Q: What does HSE06 hybrid DFT give for GaAl2As3 (I-4m2) (uniaxially strained by +1% along [001])?
A: The theoretical smallest direct gap is 2.126 eV.

Q: What does DFT (PBEsol) give for Ra3Sr3Se2O4 (P-1) (remark: doubtful)?
A: The hole mass (harmonic mean over directions) is 0.831 m_e.

Task: estimate the r2SCAN meta-GGA result for HfCo2Ag (P4/mmm).
Answer: net magnetic moment 0.22 μB per atom

Task: estimate the rVV10 result for ordered In0.75Ga0.25SbSe (Cm).
Answer: formation energy -0.29 eV per atom

Q: What does HSE06 hybrid DFT give for Pb4SSe2Te (R3m) (+3% biaxial strain in the (11-20) plane, other dimensions held)?
A: The theoretical smallest direct gap is 1.204 eV, the energy relative to the unstrained cell is 12.88 meV/atom and the mean in-plane stress, positive in tension is 2.041 GPa.

Q: What does HSE03 give for MgTaIr2 (P4/mmm)?
A: The density of states within about 0.2 eV of the Fermi level is 0.451 states/eV per atom and the mean Fermi velocity is 6.753 10⁵ m/s.

Task: estimate the DFT (PBEsol) result for YLuO3 (Pnma) ((001) in-plane biaxial strain of +4.5%) (remark: without LO-TO splitting).
Answer: highest zone-center phonon frequency 613 cm⁻¹

Task: estimate the r2SCAN meta-GGA result for Mg2Sc2Cd3Zn (P-4m2).
Answer: formation energy -0.29 eV per atom

Q: What does Stillinger-Weber (force field) give for ordered Hg0.375Zn0.625S0.625Se0.375 (P3m1) ((0001) in-plane biaxial strain of -2.4%)?
A: The energy relative to the unstrained cell is 9.062 meV/atom and the mean in-plane stress, positive in tension is -2.597 GPa.

Q: What does PBEsol on HSE06 bands with spin–orbit coupling give for sphalerite-type cadmium(II) telluride?
A: The electron mobility at 300 K (mean over directions) is 1181 cm²/(V s) and the hole mobility at 300 K (mean over directions) is 87.53 cm²/(V s).
In the lab, it shows an electron mobility of 1100 cm²/(V s) (maximum value) and a hole mobility of 100 cm²/(V s) (zinc blende, approximate).

Q: What does DD-RSH-CAM give for AlB5N6 (P3m1) (+2.25% biaxial strain in the (0001) plane, other dimensions held)?
A: The theoretical smallest direct gap is 7.565 eV.

Task: estimate the DFT (PBEsol) result for Ga5AlP2As4 (R3) (+3.6% uniaxial strain along [1-100], other dimensions held).
Answer: theoretical smallest direct gap 0.495 eV

Q: What does DFT (PBEsol) give for TiTaRe2Mo4 (R-3m)?
A: The bulk modulus is 280 GPa.

Q: What does DFT (PBEsol) give for MgLi2TiSe4 (I-4)?
A: The elastic constant C33 is 41.59 GPa, the elastic constant C44 is 12.33 GPa, the highest zone-centre vibration of the computed cell is 344.8 cm⁻¹, the Poisson's ratio (Hill average) is 0.365, the longitudinal speed of sound in a polycrystal is 3.659 km/s and the transverse speed of sound in a polycrystal is 1.685 km/s.

Task: estimate the PET-MAD-S 1.6 (machine-learned potential) result for InAl5P3N3 (P3m1).
Answer: bulk modulus 110 GPa

Task: estimate the HSE06 hybrid DFT result for InAl2GaBAs5 (Cm) (+1% biaxial strain in the (001) plane).
Answer: theoretical smallest direct gap 1.299 eV, energy relative to the unstrained cell 1.847 meV/atom and mean in-plane stress, positive in tension 1.344 GPa